DFT results

The etch step *TiF + HCl(g) → *TiF-Cl + H (on 1 O) (HCl splitting its H-Cl bond) on fluorinated anatase TiO$_{2}$(001) with 4.7 terminal F per nm² (1.28 nm² surface cell) was studied in RPBE//r2SCAN+rVV10 (remark: not checked against measurements; a higher saddle may lie on the way; the saddle covers only a later part of the step; the saddle covers only part of the step), where its energy barrier for the back reaction equals 0.55 eV.
The reaction MoCl5 → MoCl4* + Cl* (dissociative adsorption) on adsorbate-free monoclinic HfO$_{2}$(-111) (1.31 nm² surface cell) was studied in RPBE//r2SCAN+rVV10 (remark: r2SCAN+rVV10 missed its lab check on barriers; the product has a lower form), where its activation energy for the back reaction equals 0.22 eV.
Within HSE06-D3(BJ)//r2SCAN+rVV10, the reaction O-Zr(NMe2)3* + H2O → O-Zr(NMe2)2(OH)* + HNMe2 (co-reactant's ligand exchange; following O-H* + Zr(NMe2)4 → O-Zr(NMe2)3* + HNMe2; the grafted Zr is bonded to two O and one OH of the surface) on amorphous Ta$_{2}$O$_{5}$ with a surface OH concentration of 4.7 per nm² (1.27 nm² surface cell) (remark: r2SCAN+rVV10 missed its lab check on barriers; a higher saddle may lie on the way; one patch of a glass that a learned potential made; other bonds change too; the reference surface relaxed to a lower form; the starting fragment isn't quite the equation's) is found to have an activation energy of the reverse reaction starting from the adsorbed products of 1.77 eV and an overall reaction barrier, maximum energy rise from any state to a subsequent state, including product desorption of 0.88 eV.
a regular O atom near the interface of Al2O3 on cation-terminated In0.5Ga0.5As(001) (0.5 Å into the amorphous Al2O3 from interface 1, the upper cation-terminated (001) face of In0.5Ga0.5As against Al2O3, total charge +1, reaction: H in a bond of the channel → H on the interface's O) was studied in HISS (remark: one path at one site in one model; the bonds that change differ from those named; the products have a lower arrangement; not checked against measurements), where its barrier height for the reverse reaction equals 0.55 eV and its reaction energy ΔE$_{r}$ (E$_{FS}$ − E$_{IS}$) equals 0.46 eV.
an O vacancy near the o-Hf$_{0.5}$Zr$_{0.5}$O$_{2}$(100)/a-SiO$_{2}$ interface (3.0 Å into the orthorhombic Hf0.5Zr0.5O2 from interface 1, total charge +2, reaction: H in the O vacancy + H on a nearby anion → the vacancy + H2) was studied in DFT (r2SCAN) (remark: one path at one site in one model; not checked against measurements), where its barrier height for the reverse reaction equals 0.36 eV.
Within hybrid DFT (HSE06), a Si dangling bond (three O back bonds) near the interface of SiO$_{2}$ with the polar faces of 4H-SiC (4.6 Å into the amorphous SiO2 from interface 1, the Si face, (0001), of 4H-SiC against SiO2, total charge 0, reaction: Si-H + H2S → Si-SH + H2) (remark: one path at one site in one model; an end point may not be fully relaxed; the path dips below its end; the products have a lower arrangement; not checked against measurements) is found to have a barrier height for the reverse reaction of 2.23 eV and a reaction energy ΔE$_{r}$ (E$_{FS}$ − E$_{IS}$) of -0.22 eV.
Within rev-vdW-DF2//r2SCAN+rVV10, the etch step *ZrBr2 + HBr(g) → *ZrBr2-Br + H (on 1 O), where Br is shared with Zr (HBr splitting its H-Br bond; once the site has reacted with 2 HBr) on bare monoclinic ZrO$_{2}$(001) slab (1.07 nm² surface cell) (remark: not checked against measurements; a barrierless path may exist; the molecule first splits at other atoms; the product isn't quite the equation's; the saddle may be that of another motion; the surface is metastable, as it has a lower form) is found to have a reverse energy barrier ΔE‡ relative to an intermediate of 0.26 eV.
an unsaturated bond on a Ge atom bonded to three other Ge atoms, close to the interface of GeO$_{2}$ on Ge(001) (0.9 Å into the Ge from interface 1, total charge 0, reaction: Ge• + H2O → Ge-OH + H) was studied in DFT (r2SCAN) (remark: one path at one site in one model; the bonds that change differ from those named; the released atom ends up bonded, not free; may include a change elsewhere in the stack; not checked against measurements), where its barrier height for the reverse reaction equals 0.39 eV.